Computed values

| formula | functional | remark | formation energy relative to SiH4(g) and H2(g) [eV] |
|---|---|---|---|
| adsorbed SiH3 on Ru(0001) | r2SCAN+rVV10//rev-vdW-DF2 | the same calculation in rev-vdW-DF2 missed its lab check | -2.98 |